Simulation summary

Task: estimate the DFT-PBEsol result for orthorhombic Ga5N3O3 (Pmm2, #25).
Answer: volume 12.3 Å³/atom

Q: What does DFT (r2SCAN) give for rhombohedral GdLiO2 (R-3m, #166)?
A: The mean electron mass is 0.47 m_e.